First-principles data

With r2SCAN+rVV10//rev-vdW-DF2, we obtain for TaCl5(ad) + Al(N(CH3)2)3(ad) → TaCl4(ad) + Al(N(CH3)2)3Cl(ad) on Al3Ta(110) (Al-terminated) (remark: this method puts whole depositions too far uphill; the program warned about an electronic state) a reaction energy (each species adsorbed separately) of -0.57 eV.
With transition-state theory on r2SCAN+rVV10, we obtain for the etch step (*Si)GeI3 + HCl(g) → *SiH + GeI3Cl(g) (HCl breaking the last Ge-Si back bond) on H-terminated Si(111) with one H per top-layer Si atom (1.15 nm² surface cell) (remark: this method missed its lab check on barriers; a lower path may exist) a log10 of the rate of crossing the barrier in s⁻¹ (from the gas at 1 Torr, per free site, 25 °C) of -33.4, a log10 of the rate of crossing the barrier in s⁻¹ (from the gas at 1 Torr, per free site, 250 °C) of -17.8, a log10 of the rate of crossing the barrier in s⁻¹ (from the gas at 1 Torr, per free site, 600 °C) of -9.3, a log10 of the rate constant of crossing the barrier in s⁻¹ (from the adsorbed state, 25 °C) of -27.9 and a log10 of the rate constant of crossing the barrier in s⁻¹ (from the adsorbed state, 250 °C) of -10.8.
Calculations on an O atom (bonded to 3 Hf at 2.09 to 2.15 Å; 1.9 Å from the defect's centre; 4.3 Å into the amorphous HfO2 from the electrode's outer plane) at an O vacancy (3.8 Å into the amorphous HfO2 from the electrode's outer plane) in a stack of TaN(001)/amorphous HfO2/TaN(001) with an excess of 4.8 O atoms nm⁻² with PBEsol ΔSCF on r2SCAN geometries (remark: atoms' shifts narrowly missed their lab check; one small model of the interface; the stack has a lower, rebuilt form; the shift's zero is unsure by a few tenths of an eV) yield a core-level O 1s binding-energy shift (relative to the mean line 3 to 5.5 Å from the metal in the amorphous HfO2 without the defect) of 0.61 eV, an initial-state part of the O 1s shift (relative to the mean line 3 to 5.5 Å from the metal in the amorphous HfO2 without the defect) of 0.66 eV and a final-state (screening) part of the O 1s shift (relative to the mean line 3 to 5.5 Å from the metal in the amorphous HfO2 without the defect) of -0.05 eV.
Calculations on a Hf atom (bonded to 7 O at 2.02 to 2.32 Å; 3.1 Å from the defect's centre; 3.1 Å into the amorphous HfO2 from the electrode's outer plane) at Al on N's site (0.7 Å outside the electrode's outer plane) in a stack of TiN(001)/amorphous HfO2/TiN(001) with an excess of 5.2 O atoms nm⁻² with r2SCAN ΔSCF (remark: atoms' shifts narrowly missed their lab check; one small model of the interface; the stack has a lower, rebuilt form; includes a wider rearrangement of the stack; atoms move off their sites; the frozen core made Hf's shifts 21% too large in test molecules) yield a core-level Hf 4f binding-energy shift (relative to the same atom without the defect) of -0.08 eV.
With transition-state theory on r2SCAN+rVV10, we obtain for the reaction [C4H9S]* + RuCp2 → C5H5* + [C4H9S]Ru(C5H5) (RuCp2 = bis(cyclopentadienyl)ruthenium) at a full inhibitor layer of butanethiol (bound by BuSH → C4H9S* + ½ H2; 6.1 per nm²) on clean copper (111) surface (1.48 nm² slab cell, gas phase at 10 Pa) (remark: not checked against measurements; a surface atom is drawn up, over an unknown barrier; an inhibitor lifts off the surface, over an unknown barrier; from a constrained structure, not a true saddle; its electronic state is in doubt; with estimated vibrations) a log10 of the prefactor of the reaction from the adsorbed state in s⁻¹ (250 °C) of 12.7 and a log10 of the rate constant of the reaction from the adsorbed state in s⁻¹ (250 °C) of -39.1.
Calculations on O in place of one Si atom 5.1 Å below the Si-terminated C49-TiSi2(021) surface (axes a < c < b, O relaxes off the site) with rev-vdW-DF2 (remark: this method missed its lab check on pure metals; the real surface would probably be partly covered by its own adatoms) yield a substitution energy (O taken from gaseous H2O minus H2, Si returned to solid Si) of 1.95 eV.
Calculations on Si on Y's site next to interstitial H in cubic Y2O3 (Ia-3) (in its lowest form at each charge) with DFT-HSE06 (remark: not checked against measurements) yield a relaxation volume (charge 0) of 1.5 Å³, a slope of the formation energy with tensile biaxial strain in the (001) plane (charge 0) of -15 meV/%, a slope of the formation energy with tensile strain under uniaxial stress along [110] (charge 0, minimum over orientations) of -33 meV/% and a slope of the formation energy with tensile strain under uniaxial stress along [110] (charge 0, maximum over orientations) of 22 meV/%.
With rev-vdW-DF2, we obtain for NHN on Mo/N-terminated β-Mo2N(001) a shortest bond from adsorbate N to surface Mo of 2.05 Å, a N-N bond length within the adsorbate of 1.41 Å and a N-H bond length within the adsorbate of 1.03 Å.
With HSE06 + one-dimensional multiphonon theory, we obtain for the (H_i + N_C) complex in 4H-SiC (at the k site of C, total magnetic moment 1 μ_B for q = +1 and 0 μ_B for q = 0) (remark: one charge is never the lowest (negative U); other routes probably dominate; such values missed their lab check badly, and real capture can be far faster) a direct multiphonon capture cross-section at 300 K (electron capture at charge +1) of 6.4e-21 cm², a direct multiphonon capture cross-section at 150 K (electron capture at charge +1) of 4.5e-21 cm², a direct multiphonon capture cross-section at 450 K (electron capture at charge +1) of 2e-20 cm², a direct multiphonon capture coefficient at 300 K (electron capture at charge +1) of 1.3e-13 cm³/s and an activation energy of the capture cross-section near 300 K (electron capture at charge +1) of 0.05 eV.
Calculations on an O atom (bonded to 1 In, 1 Ga and 2 Zn; 3.41 Å from the defect) at interstitial H (charge +1; as a hydroxyl; nearest metals Zn at 2.4 Å, Ga at 2.5 Å, Zn at 2.7 Å, Zn at 3.3 Å and Zn at 3.3 Å) in low-density amorphous InGaZnO4 (4.75 g/cm³) with DFT-r2SCAN (remark: such values missed their lab check; a learned potential made the glass; includes a lasting rearrangement of the glass) yield a quadrupole coupling C_Q of ¹⁷O of -1.70 MHz and a field-gradient asymmetry η of 0.87.
Calculations on the (Vac_O + Vac_Al) complex in theta-Al2O3 (charge -2, spin 1/2, on the Al site with 4 O at a mean 1.77 Å and the O site with 3 Al at a mean 1.83 Å, about Cs symmetry, nucleus: O with 4 Al at 1.80 to 2.06 Å, 1.93 Å from the atom with the most spin, mean of 2 alike) with PBEsol on HSE06 geometries yield an isotropic ¹⁷O hyperfine coupling a of -37.7 MHz, an axial ¹⁷O hyperfine coupling b (A∥ = a + 2b) of -3.96 MHz, a quadrupole coupling eQVzz/h of ¹⁷O of -0.82 MHz and a net spin on the atom (in its Voronoi cell) of 0.042 electrons.
Calculations on an O vacancy holding one H in amorphous In-Ga-Zn oxide (In:Ga:Zn = 1:1:4) (mean over sites) with DD-PBE0 (remark: a learned potential made the glass; not checked against measurements; leaves out levels buried in the valence band, so may be too shallow; some of its traps are shallow in r2SCAN, and may ionise in a larger cell) yield a filled Kohn-Sham defect level relative to the conduction band minimum (charge -1) of -1.56 eV.